DFT results

Q: What does a thermal average over PBEsol's bands (fitted to HSE06's, with spin-orbit coupling) give for monoclinic Sn3BaS4 (#6)?
A: The hole conductivity effective mass (HSE06 bands) is 0.522 m_e.

Task: estimate the a thermal average over PBEsol's bands (fitted to HSE06's) result for beta-GaS (#194).
Answer: hole conductivity effective mass (HSE06 bands) 0.559 m_e

Task: estimate the a thermal average over PBEsol's bands (fitted to HSE06's) result for hexagonal AlScCO (#186).
Answer: hole conductivity effective mass (HSE06 bands) 0.861 m_e

Q: What does a thermal average over PBEsol's bands (fitted to HSE06's, with spin-orbit coupling) give for BeSnP2 (I-42d)?
A: The hole conductivity effective mass (HSE06 bands) is 0.409 m_e.

Q: What does a thermal average over PBEsol's bands (fitted to HSE06's) give for Mg2VN3 (Cmc21)?
A: The hole conductivity effective mass (HSE06 bands) is 1.718 m_e.

Task: estimate the a thermal average over PBEsol's bands (fitted to HSE06's, with spin-orbit coupling) result for monoclinic CdMg2Te3 (#9).
Answer: hole conductivity effective mass (HSE06 bands) 0.795 m_e

Task: estimate the a thermal average over PBEsol's bands (fitted to HSE06's, with spin-orbit coupling) result for tetragonal AlInCu2S4 (#82).
Answer: hole conductivity effective mass (HSE06 bands) 1.640 m_e

Task: estimate the a thermal average over PBEsol's bands (fitted to HSE06's, with spin-orbit coupling) result for chalcopyrite BeGeP2.
Answer: hole conductivity effective mass (HSE06 bands) 0.428 m_e

Q: What does a thermal average over PBEsol's bands (fitted to HSE06's, with spin-orbit coupling) give for monoclinic AlCuTeSe (#9)?
A: The hole conductivity effective mass (HSE06 bands) is 0.603 m_e.

Task: estimate the a thermal average over PBEsol's bands (fitted to HSE06's) result for tetragonal SnMg2SiN4 (#121).
Answer: hole conductivity effective mass (HSE06 bands) 1.464 m_e

Q: What does a thermal average over PBEsol's bands (fitted to HSE06's, with spin-orbit coupling) give for tetragonal InTlTe2 (#140)?
A: The hole conductivity effective mass (HSE06 bands) is 0.399 m_e.

Q: What does a thermal average over PBEsol's bands (fitted to HSE06's) give for orthorhombic Ti3GeO8 (#21)?
A: The hole conductivity effective mass (HSE06 bands) is 3.496 m_e.

Q: What does a thermal average over PBEsol's bands (fitted to HSE06's) give for ilmenite-type SnCaO3?
A: The hole conductivity effective mass (HSE06 bands) is 3.545 m_e.

Task: estimate the a thermal average over PBEsol's bands (fitted to HSE06's, with spin-orbit coupling) result for cubic Al5CuS8 (#216).
Answer: hole conductivity effective mass (HSE06 bands) 1.425 m_e

Task: estimate the a thermal average over PBEsol's bands (fitted to HSE06's, with spin-orbit coupling) result for hexagonal Zr2N2Se (#194).
Answer: hole conductivity effective mass (HSE06 bands) 0.559 m_e

Task: estimate the a thermal average over PBEsol's bands (fitted to HSE06's, with spin-orbit coupling) result for rhombohedral SnIn2ZnO6 (#146).
Answer: hole conductivity effective mass (HSE06 bands) 3.585 m_e